HfZrO4 in Pmn21 by r2SCAN meta-GGA → Zr–neighbour distance averaged over the 9 closest atoms 2.274 angstrom